Within RPBE, Ti solute at the Σ13 (320)/[001] symmetrical tilt grain boundary of fcc Cu (1 solute atom per 0.69 nm²) (remark: the same calculation in r2SCAN missed its lab check) is found to have a lowest segregation energy, referenced to a substitutional site in bulk Cu (negative values favour segregation) of -0.45 eV.